Calculated properties

Within rev-vdW-DF2, the reaction Cu(hfac)(cod)* → Cu(cod)* + hfac* on Al-terminated θ-CuAl2(001) precovered with 1.6 CH3CH(CH2)CH3 per nm² (1.83 nm² cell, cod: 1,5-cyclooctadiene, hfac: hexafluoroacetylacetonate) (remark: this method missed its lab check on clean surfaces' barriers; the layer has a lower arrangement that the search missed; the layer rearranges into a lower form than its reference; no saddle was found on the path) is found to have an E$_a$,app along the proposed path (gas-phase reactant as reference) of -3.41 eV.
polar orthorhombic (Pca21) Hf0.5Zr0.5O2 (clamped to the polar phase's (101) plane at 0% biaxial strain, in its own lowest orientation, one quasi-random Hf16Zr16O64 cell) was studied in r2SCAN+rVV10, where its mean q$_B$(Hf) equals 2.73 e, its mean q$_B$(Zr) equals 2.69 e and its mean q$_B$(O) equals -1.36 e.
Within r2SCAN+rVV10, a shorted MIM capacitor with a wurtzite Al$_{0.67}$Sc$_{0.33}$N(0001) dielectric and Pt(111) electrodes (8 cation planes thick, ordered alloy with zigzag chains of the rarer cation, fcc Pt strained to fit the film, abrupt single-domain model, polarized from bottom to top, with one N vacancy in the outermost layer at the bottom interface, one per 55 Å², neutral cell) (remark: not checked against measurements) is found to have an uncorrected vacancy formation energy referenced to N$_2$ at 0 K of 1.19 eV, a Bader electron transfer ΔN (defect → bottom-electrode atoms) of 1.50 and a defect-induced Bader electron gain of the top electrode's own atoms of 0.02.
the reaction TiI4* → TiI3* + I* on Al-terminated γ-TiAl(110) precovered with 8.8 H per nm² (1.37 nm² cell) was studied in rev-vdW-DF2 (remark: DFT didn't follow the whole path), where its Ti-I bond length in the transition state (breaking bond) equals 3.54 Å, its magnitude of the imaginary frequency at the transition state in the rigid-slab approximation equals 18 1/cm, its net charge on the adsorbate at the saddle point (Bader partitioning) equals -1.44 e and its zero-point energy correction to the forward activation energy equals 0.00 eV.
Within RPBE, an antimony adatom on aluminum (100) (remark: the same calculation in r2SCAN+rVV10 missed its lab check on barriers) is found to have a lowest hopping diffusion barrier of 0.643 eV.
the gas-phase protolysis WOF2I2 + HI → WOFI3 + HF was studied in ωB97X-D3(BJ), where its reacting W-F bond length in reactant 1 equals 1.85 Å, its Mayer bond index for the W-F bond that reacts in the first reactant equals 1.02, its Hirshfeld charge of W in the first reactant equals 0.71 e, its H–I bond length (reacting bond, second reactant) equals 1.61 Å and its Mayer bond order in reactant 2 of the H–I bond involved in the reaction equals 0.99.
the reaction of the HF$_2$⁻ anion with Si(OSiH$_3$)(OH)$_2$–OSiH$_3$ (model compound for SiO$_2$) that cleaves the Si–O linkage in water (no further explicit waters, etchant at 1 mol/L, associative path) was studied in DLPNO-CCSD(T)/CBS//B3LYP-D4 plus ωB97M-V/SMD solvation (remark: this method missed its lab check; with so few waters the separated reactants lie too high, so the etchant seems too reactive), where its ΔG(separated reactants → reactant complex) at 25 °C equals -3.9 kJ/mol, its ΔG of TS1 for Si-F bond formation at 25 °C with respect to the separate reactants equals 29.4 kJ/mol, its Gibbs free energy change for forming the intermediate adduct from the separated reactants at 25 °C equals 15.2 kJ/mol, its ΔG(separated reactants → TS2) for Si–O bond cleavage with transfer of hydrogen at 25 °C equals 34.8 kJ/mol and its ΔG$_{PC}$ relative to isolated reactants (T = 25 °C) equals 2.3 kJ/mol.
Within LAK on r2SCAN geometries, an O atom (bonded to 2 In and 1 Ga at 1.89 to 2.12 Å) in amorphous In-Ga-Zn-O (In:Ga:Zn = 1:4:1) (defect-free, quenched sample 3) (remark: such values missed their lab check; a learned potential made the glass) is found to have a ¹⁷O quadrupolar coupling constant C_Q of 4.13 MHz.